{"formula": "PtIn8O8", "sg": "Fm-3m", "xc": "r²SCAN", "net spin moment [μB per atom]": 0.00}
{"formula": "La2Rh", "sg": "I4/mcm", "xc": "PBE", "mass density [g/cm³]": 7.44, "energy relative to competing phases [meV atom⁻¹]": 104, "energy of cohesion [eV/atom]": 5.20, "Fermi-level density of states [per eV per atom]": 1.37}